Computed values

Task: estimate the RPBE//rev-vdW-DF2 result for the reaction CCHCH2CHCCH2CH2CO* → CCHCH2CHCCHCH2CO* + H* on Pt(111).
Answer: Ea from the adsorbed reactant 1.14 eV